First-principles data

SnCd3Se2Te2 (C2/m) by GGA-PBEsol -> D(E) averaged from about 0.2 eV below to about 0.2 eV above EF 0.133 states/eV per atom
lithium cuprate (Li2CuO2) (C2/c, No. 15) by LDA (remark: doubtful) -> D(E) averaged from about 0.2 eV below to about 0.2 eV above EF 0.577 states/eV per atom
CaCuP (P63/mmc, No. 194) by r²SCAN (remark: doubtful) -> D(E) averaged from about 0.2 eV below to about 0.2 eV above EF 0.046 states/eV per atom
InBi (Fm-3m) by LDA -> D(E) averaged from about 0.2 eV below to about 0.2 eV above EF 0.620 states/eV per atom, average band velocity magnitude at EF 11.25 10⁵ m/s
AlBNSb (Cm), -2.25% uniaxial strain along [010] by GGA-PBEsol -> D(E) averaged from about 0.2 eV below to about 0.2 eV above EF 0.312 states/eV per atom
Cs2RbAgF6 (Fm-3m) by PBE+D4 -> D(E) averaged from about 0.2 eV below to about 0.2 eV above EF 1.007 states/eV per atom
AlCu (P-6m2, No. 187), same cell size and shape as CoCu by GGA-PBEsol -> D(E) averaged from about 0.2 eV below to about 0.2 eV above EF 0.210 states/eV per atom, average band velocity magnitude at EF 9.297 10⁵ m/s
CuBi2S4, nanosheet, same cell size and shape as MnBi2S4 by GGA-PBE -> D(E) averaged from about 0.2 eV below to about 0.2 eV above EF 0.550 states/eV per atom